Calculated properties

r²SCAN molecular dynamics run on Si0.5Ge0.5(100)-2×1:H (one per dimer atom) after H→Cl exchange at 4.9 per nm², recoil ejection of GeCl from the surface, kick along the outward normal to the group GeCl as a whole, which has 2 Ge-Si and 1 Ge-Ge bonds to the surface and whose Ge lies 2.10 Å below the highest atom, 1.22 nm² cell at 0 K, one trajectory after a recoil of 7.221 eV finished: magnetic moment enclosed by the atom-centred spheres of the GeCl at a simulation time of 185.59 fs = 0.22 Bohr magnetons